Computed values

baddeleyite-type HfO2, H(i)-N(i), net spin moment: 1 μB for charge +1, 0 μB for charge 0, metastable defect configuration for charge 0 by r²SCAN (remark: one charge is never the lowest (negative U)) → mass-weighted displacement ΔQ between the charge states (+1/0) 2.88 amu^½ Å, largest displacement of an atom between the charge states (+1/0) 0.26 Å